DFT results

Q: What does r²SCAN+rVV10 give for the reaction Ru(EtCp)(dmpd) → Ru(dmpd)* + EtCp* (Ru(EtCp)(dmpd) = (2,4-dimethylpentadienyl)(ethylcyclopentadienyl)ruthenium) on clean (100)-oriented TiN surface (1.16 nm² cell) (remark: this method missed its lab check on barriers; a higher saddle may lie on the way; a lower path may exist; crowded by its periodic images)?
A: The energy barrier with respect to the adsorbed state is 1.45 eV and the ΔE_TS (vs. separated reactants) is 0.27 eV.

Task: estimate the r²SCAN-D4//ωB97X-D3(BJ) result for F atom elimination from HfF4(NH3) upon gas-phase electron capture to leave the HfF3(NH3)⁻ anion (remark: not checked against measurements).
Answer: reaction threshold energy from thermochemistry at 0 K 6.45 eV

Q: What does DFT (r2SCAN) give for CsCl-type AlSc (r2SCAN structure)?
A: The average carrier speed at the Fermi level is 5.39 ×10⁵ m/s.

Q: What does PBEsol + Landauer transport give for Co at the Σ3(111)[1-10] coherent twin boundary in fcc Cu (substituting for Cu, 1.51 solute atoms per nm²) (remark: the same calculation in r2SCAN missed its lab check on pure metals' clean boundaries; the solute hardly binds there; the solute's site lies off the boundary plane; the functionals differ widely on the added resistance; what a magnetic solute adds depends strongly on the functional; may not be converged)?
A: The specific resistance, ↑ spin channel only is 0.115 fΩ m² and the spin-down specific resistance is 0.563 fΩ m².

Task: estimate the ωB97M-V//ωB97X-D3(BJ) result for gaseous B(NH2) (name: amidoboron).
Answer: vertical ionization energy 9.12 eV

Task: estimate the scalar-relativistic PBE0 result for an isolated Se⁰–Kr⁰ atom pair (lowest electronic state found, relative to the separate atoms) (remark: not checked against measurements).
Answer: V(r = 0.3 Å) 7893.4 eV, V(r = 0.35 Å) 5317.4 eV, V(r = 0.4 Å) 3712.1 eV, V(r = 0.45 Å) 2644.9 eV, V(r = 0.5 Å) 1948.5 eV and V(r = 0.6 Å) 1098.9 eV

Task: estimate the optB88-vdW//rev-vdW-DF2 result for cyclo-C(CH2CH3)CH2CH2CHCHCH adsorbed on Ru(10-15) (remark: the same calculation in rev-vdW-DF2 missed its lab check).
Answer: E_ad (negative = bound) -3.09 eV and energy of formation from CH4(g) and H2(g) 4.49 eV

Task: estimate the harmonic transition-state theory on optB88-vdW//rev-vdW-DF2 result for the reaction Pt(MeCp)(CH3)3* + O* → Pt(MeCp)(CH2)(CH3)2* + OH* on Pt(111) (remark: the same calculation in rev-vdW-DF2 missed its lab check on barriers).
Answer: log10 of the forward rate constant in site⁻¹ s⁻¹ at 200 °C and unit coverages -0.3, log10 of the forward rate constant in site⁻¹ s⁻¹ at 300 °C and unit coverages 2.0, log10 of the forward rate constant in site⁻¹ s⁻¹ at 400 °C and unit coverages 3.6 and log10 of the backward rate constant in site⁻¹ s⁻¹ at 300 °C and unit coverages -8.6

Task: estimate the DFT (PBEsol) result for nitrogen at the coincidence-lattice interface of rhodium (111) with the titanium-terminated (111) face of TiN (one solute atom per 1.00 nm², matched at 16:13 surface cells, rotated by 13.9°, TiN strained by -0.4% and -0.4%) (remark: the same calculation in r2SCAN missed its lab check; an idealized interface, with no sites tried inside the TiN; the conductor would break within itself first).
Answer: change in ideal work of separation per segregant atom, Rice-Wang thermodynamic model, segregant on the Rh fracture surface (negative if embrittling) -0.20 eV

Task: estimate the r²SCAN+rVV10 result for the reaction Si-O + H2 → Si-H + H-O of one molecule with one Si-O bond in glassy SiO2 (at one 1.64 Å bond picked for a low product, with the attacked Si bonded to 4 O, and the leaving O to 2 Si at an angle of 157° to the bond, at the transition state) (remark: a learned potential made the glass).
Answer: Bader charge on Si at the site of attack 3.21 e, net Bader charge on the departing O -1.52 e, AIM charge on the attacking hydrogen atom from the reactant molecule -0.55 e and transferred-H Bader charge 0.49 e

Task: estimate the ωB97M-V/SMD//B3LYP-D4 result for low-k OSG Si-C scission by 2 HF (aqueous, cluster model Si(OSiH3)3-CH3) (3 further explicit waters, etchant at 1 mol/L, its parts already together, associative path) (remark: this method missed its lab check).
Answer: ΔE‡_elec(gas) contribution to ΔG‡ (25 °C) 112.9 kJ mol⁻¹, continuum solvation contribution to the Gibbs energy of activation at 25 °C -10.6 kJ mol⁻¹, ZPE correction to the activation free energy at 25 °C 9.0 kJ mol⁻¹, thermal enthalpy component of the free energy barrier at 25 °C -5.1 kJ mol⁻¹ and contribution of the entropy of activation to ΔG‡ at 25 °C (−TΔS‡) 70.8 kJ mol⁻¹

Task: estimate the r²SCAN+rVV10 result for polar orthorhombic (Pca21) Hf0.5Zr0.5O2 with V on 12.5% of the cation sites and N on 6.25% of the anion sites (stress-free, one quasi-random Hf14Zr14V4O60N4 cell, single domain, axis 1 the long one and 3 along the polarization as counted from fluorite) (remark: not checked against measurements).
Answer: piezoelectric tensor element e33 -2.04 C/m2, piezoelectric tensor element e31 -3.03 C/m2, piezoelectric tensor element e32 -1.90 C/m2, piezoelectric tensor element e15 -0.51 C/m2 and piezoelectric tensor element e24 0.60 C/m2